DFT results

N(CH3)3* on Al-terminated θ-CuAl2(001) by optB88-vdW//rev-vdW-DF2 (remark: the same calculation in rev-vdW-DF2 missed its lab check) → chemisorption or physisorption energy (negative if bound) -1.04 eV, energy of formation from CH4(g), NH3(g) and H2(g) 1.57 eV